[r²SCAN] regular Si-O bond near the interface of SiO2 on the polar faces of 4H-SiC, 0.1 Å into the amorphous SiO2 from interface 1, the Si face, (0001), of 4H-SiC against SiO2, total charge 0, reaction: Si-O + H2 → Si-H + H-O (remark: one path at one site in one model; the reactants have a lower arrangement; not checked against measurements): activation barrier in the forward direction = 1.26 eV, energy of reaction (final minus initial state) = 0.48 eV
[r²SCAN] Si_3≡Si• near SiO2 on Si0.75Ge0.25(001) strained to the Si lattice, 0.8 Å into the Si0.75Ge0.25 from interface 2, total charge 0, reaction: Si-H + H′2 → Si-H′ + HH′ (remark: one path at one site in one model; the same calculation in HSE06 missed its lab check): activation barrier in the forward direction = 2.45 eV, back-reaction barrier, Eb,rev = 2.45 eV, energy of reaction (final minus initial state) = 0.00 eV
[HISS] V_O near the a-SiO2/a-InGaZnO4 interface, model 2, 1.3 Å into the amorphous InGaZnO4 from interface 2, total charge +2, reaction: H in the O vacancy + H on a nearby anion → the vacancy + H2 (remark: one path at one site in one model; the reactants have a lower arrangement; not checked against measurements): activation barrier in the forward direction = 0.43 eV, energy of reaction (final minus initial state) = 0.17 eV
[HISS] near-interface dangling-bond defect on a Si atom bonded to three other Si atoms, in HfO2/SiO2 on (001) silicon, 0.6 Å into the Si from interface 4, the lower (001) face of Si against SiO2, total charge 0, reaction: Si-H → bare Si + H on a nearby anion (remark: one path at one site in one model; the same calculation in HSE06 missed its lab check): activation barrier in the forward direction = 2.43 eV
[HISS] normal near-interfacial Si-Si bond in a nitrided-SiO2-on-Si structure ((001) orientation), 1.2 Å into the Si from interface 1, total charge 0, reaction: Si-Si + NH3 → Si-NH2 + H-Si (remark: one path at one site in one model; not checked against measurements): activation barrier in the forward direction = 2.34 eV, back-reaction barrier, Eb,rev = 1.62 eV, energy of reaction (final minus initial state) = 0.72 eV
[r²SCAN] Si2N2O/Si(001), Si dangling bond (backed by three Si, a centre of the Pb family) near the interface, 0.8 Å into the Si from interface 1, total charge +1, reaction: among the atoms of Si-H + H in a bond of the channel, a step that breaks Si-H and forms Si-Si and H-H (remark: one path at one site in one model; a more direct path may be much lower; the same calculation in HSE06 missed its lab check): activation barrier in the forward direction = 1.17 eV, back-reaction barrier, Eb,rev = 0.53 eV
[r²SCAN] gallium dangling bond back-bonded to three nitrogen atoms near the interface of Al2O3 with the (0001) surface of Al0.25Ga0.75N, 0.9 Å into the Al0.25Ga0.75N from interface 1, the Ga face, (0001), of Al0.25Ga0.75N against Al2O3, total charge 0, reaction: Ga-H + HF → Ga-F + H2 (remark: one path at one site in one model; an end point may not be fully relaxed; not checked against measurements): activation barrier in the forward direction = 0.25 eV
[RPBE] •Si≡(Ge,O,Si) dangling bond near the interface of the HfO2/SiO2/Si0.75Ge0.25(001) stack with the Si0.75Ge0.25 strained to Si, 0.6 Å into the Si0.75Ge0.25 from interface 1, the upper (001) face of Si0.75Ge0.25 against SiO2, total charge 0, reaction: Si-H + H2O → Si-OH + H2 (remark: one path at one site in one model; not checked against measurements): activation barrier in the forward direction = 3.23 eV
[HISS] N vacancy near the Si3N4/GaN interface, polar faces of GaN, 3.4 Å into the amorphous Si3N4 from interface 1, the Ga face, (0001), of GaN against Si3N4, total charge +1, reaction: the N vacancy + H2 → 2 H on its cations (remark: one path at one site in one model; not checked against measurements): activation barrier in the forward direction = 0.75 eV, back-reaction barrier, Eb,rev = 1.84 eV, energy of reaction (final minus initial state) = -1.09 eV
[LC-ωPBE] dangling bond of Si3≡Si• type near the Si(001)/HfO2 interface, 0.6 Å into the Si from interface 1, the upper (001) face of Si against HfO2, total charge 0, reaction: Si• + H2O → Si-OH + H (remark: one path at one site in one model; the released atom ends up bonded, not free; an end point may not be fully relaxed; more than one step, with one saddle converged; not checked against measurements): activation barrier in the forward direction = 1.55 eV, back-reaction barrier, Eb,rev = 1.12 eV
[HSE] regular O site near the interface between amorphous In2O3 and amorphous HfO2 on top of it, 0.3 Å into the amorphous In2O3 from interface 2, total charge +1, reaction: O-H → H on another O, sought towards the channel's middle (remark: one path at one site in one model; not checked against measurements): activation barrier in the forward direction = 0.41 eV, back-reaction barrier, Eb,rev = 0.60 eV, energy of reaction (final minus initial state) = -0.20 eV
[LC-ωPBE] a Ge dangling bond (backed by two Si and one Ge) near the interface of SiO2 on relaxed Si0.5Ge0.5(001), 1.4 Å into the Si0.5Ge0.5 from interface 1, total charge 0, reaction: Ge• + H2 → Ge-H + H (remark: one path at one site in one model; the released atom ends up bonded, not free; an end point may not be fully relaxed; the same calculation in HSE06 missed its lab check): activation barrier in the forward direction = 1.26 eV, back-reaction barrier, Eb,rev = 0.93 eV, energy of reaction (final minus initial state) = 0.33 eV